First-principles data

GGA-PBEsol run on trigonal YCuS₂ (P3m1) finished: static dielectric constant κ = 15.2
DFT-LDA run on monoclinic Ca₄YScSe₆ (C2/m) (remark: doubtful: it includes the strain energy of another functional's geometry) finished: ΔEf = -1.97 eV per atom
SevenNet-l3i5 (machine-learned potential) run on monoclinic Al₅NP₃Sb (Cm) finished: GH = 34.68 GPa, isotropic Young's modulus in the Voigt–Reuss–Hill (VRH) scheme = 90.59 GPa, maximum zone-centre vibrational frequency of the computational cell = 544.6 cm-1, Poisson's ratio (Hill) = 0.306, vL (polycrystal) = 6.348 km s⁻¹, speed of sound (shear waves, polycrystal) = 3.355 km s⁻¹
HSE run on orthorhombic Hf₂Ta₂CN₃ (Pmmm) finished: mean density of states in a window of roughly ±0.2 eV centred on EF = 0.282 states/eV per atom
HSE run on Cu3Sn (Pm-3m) finished: ΔEf = 0.00 eV per atom [lab value: Cu3Sn (phase not stated): formation enthalpy -8 kcal/mol]
SevenNet-l3i5 (machine-learned potential) run on tetragonal CaAl₂Te₄ (P4/nbm), ε_biax = +1% in the (001) plane, all other strains zero finished: ΔE vs. the undeformed cell = 1.073 meV/atom, average in-plane stress (tensile positive) = 0.523 GPa
GGA-PBEsol run on tetragonal BaCaW₂O₈ (I-4) (remark: doubtful) finished: harmonic mean of the directional hole effective masses = 2.373 m_e
GGA-PBEsol run on rhombohedral ZnSnP₂ (R3m) finished: softest optical mode frequency at q = 0 (negative if unstable) = 58.18 cm-1
r2SCAN+D3(BJ) run on Na3AuI2 (I4/mmm) (remark: without LO-TO splitting) finished: highest-frequency Γ mode without LO–TO splitting = 171 cm-1
GGA-PBEsol run on tetragonal La₄Ga₂N (I4/mmm) finished: D_calc = 6.263 g/cm³, average nearest-neighbour interatomic distance = 2.660 Å, lattice parameter along the a axis = 5.054 Å, c = 14.72 Å, mean first-shell distance at the La site = 2.522 Å
MACE-MPA-0 (machine-learned potential) run on monoclinic TlAlS₂ (C2/c) (remark: doubtful: it relaxed to a cell whose proportions differ from the given one's by over 8%; without LO-TO splitting) finished: highest-frequency Γ mode without LO–TO splitting = 452 cm-1
WC run on trigonal MgCd₂Bi₂ (P-3m1) (remark: without LO-TO splitting) finished: highest-frequency Γ mode without LO–TO splitting = 172 cm-1
GGA-PBEsol run on Na2GeN2 (I4/mmm), -0.75% biaxial strain in the (100) plane finished: softest optical mode frequency at q = 0 (negative if unstable) = 90.16 cm-1
QSGW run on CsNaPH (P3m1), at 2 GPa finished: calculated Eg^dir = 3.414 eV
r²SCAN run on CdHg4SSe4 (I-4m2) finished: lattice parameter along the a axis = 4.334 Å, c = 30.54 Å, D_calc = 7.311 g/cm³, average nearest-neighbour interatomic distance = 2.640 Å
GGA-PBEsol run on CuAg (P-6m2), on the lattice of PdAg finished: calculated electronic band gap = 0.00 eV